First-principles data

formula  space group  system  method  remark  result
Au3Ag  Pmm2  at 3 GPa  EAM (force field)  -  lowest q = 0 optical phonon frequency ν_opt (minus sign if imaginary) 55.00 cm^-1
CuNiAgIn₂  Cm  -  HISS+SOC  -  electronic DOS in a window of about ±0.4 eV centered on the Fermi energy 0.332 states/eV per atom
Mg₃Pt₂Au  P4/mmm  biaxial ε_∥ = -0.75%, (110) plane  AM05  -  volume per atom 15.8 Å³/atom
RbOsF₆  R-3m  constrained to the CsOsF₆ lattice  HSE12  without LO-TO splitting  highest Γ-point phonon frequency 698 cm^-1
K₂CaCdSb₂  P-4m2  -  HISS  -  volume per atom 35.0 Å³/atom
LaFBr2  P63/mmc  -0.75% uniaxial strain along [11-20]  HSE06+D3  -  calculated minimum direct band gap 5.107 eV; strain energy 0.406 meV atom⁻¹; σ (uniaxial, tension positive) -0.559 GPa
Y₃CuAl₅  P-62m  -  PET-MAD-S 1.6 (machine-learned potential)  -  elastic stiffness coefficient c44 73.07 GPa; Voigt-Reuss-Hill Poisson ratio ν_VRH 0.213; polycrystalline longitudinal sound velocity 5.746 km s⁻¹; polycrystalline transverse sound velocity 3.470 km s⁻¹; Debye temperature Θ_D from the average sound velocity 418.7 K
Pd₅In  R32  -  DFT-PBEsol  -  volume per atom 15.3 Å³/atom
HfMo₂VC₄  P4/mmm  -  TM  -  formation energy -0.33 eV/atom
Rh₂Bi₂SeS  P2₁  -  DFT-PBEsol  doubtful  static dielectric constant 41.3
CsLaSe₂  R-3m  -  PET-OMAD-S (machine-learned potential)  -  isotropic shear modulus μ (Hill approximation) 14.28 GPa; modulus of elasticity (Hill average) 37.34 GPa; elastic stiffness coefficient c11 50.67 GPa; elastic stiffness coefficient c12 21.29 GPa; elastic stiffness coefficient c13 22.67 GPa; elastic stiffness coefficient c33 56.67 GPa
NaAu₃ZrSe₄  P-43m  -  r2SCAN0  -  calculated band gap E_g 1.74 eV